DFT results

Within ωB97M-V//r²SCAN+rVV10, AsH3 adsorbed on a free monolayer of MoS2 (coverage 0.72 per nm², intact) (remark: not checked against measurements) is found to have an E_ad (negative values indicate attraction to the surface) of -0.23 eV.

Within PBEsol ΔSCF on r²SCAN+rVV10 geometries, a surface W atom (bonded to 10 W, and to C of the adsorbate; 0.1 Å above the adsorbate-free surface's top heavy atom; one of 4 alike) beside reacted tricarbonyl(1,3-cyclohexadiene)ruthenium (split into C8H8O2Ru (on W) and CO (on W)) on adsorbate-free W (110) facet (surface concentration Γ = 0.88 nm⁻²) (remark: its lab check passed, but had no case like this; other products may be lower) is found to have a W 4f7/2 BE (vs. E_F, one-point calibration to experiment) of 31.20 eV and a W 4f7/2 core-level shift with respect to the substrate line of -0.20 eV.